Formula; Symmetry; Theory; Volume [Å³/atom]
C6STl2; R-3m; r²SCAN+rVV10; 17.7